Calculated properties

According to HSE06, tetragonal Ca1 Ni1 O1 (P4₂/mmc, #131) (remark: without LO-TO splitting) has a top zone-centre optical mode of 731 cm⁻¹.

At the HSE06 level, tetragonal Co4 Ga5 Rh1 (P4/mmm, #123) (+1% strain along the [001] axis, no transverse cell relaxation) shows a magnetic moment per atom of 0.36 μB per atom.

At the GAM level, NbPt (Pm-3m) shows a R(589 nm) of 49.74 %, a n at 589 nm of 1.421, an optical extinction coefficient at a wavelength of 589 nm of 2.334, a n at 193 nm of 1.188 and an optical extinction coefficient at a wavelength of 193 nm of 2.286.

According to r2SCAN, Sr5Bi2OTe (P4/mmm) has a directional harmonic mean hole mass ⟨1/m_h*⟩⁻¹ of 0.220 mₑ.

According to r2SCAN, Cd2As2O7 (P-1) has a heat of formation of -1.44 eV atom⁻¹.

At the r2SCAN+D3(BJ) level, C4H4O2 (P-1) (at 4 GPa) shows a frequency of the lowest Γ-point optical mode (negative values denote imaginary frequencies) of 100.2 cm⁻¹.

At the PBEsol+DMFT level, B20 chromium monogermanide (-1.5% [111] uniaxial strain) shows a largest local d moment surviving at long times in the paramagnet of 0.899 μ_B, a maximum instantaneous local moment of a d shell of 2.187 μ_B and a quasiparticle mass renormalization of 1.938.

At the TM level, V6O (P-31m) shows a cell volume per atom of 12.4 Å³/atom.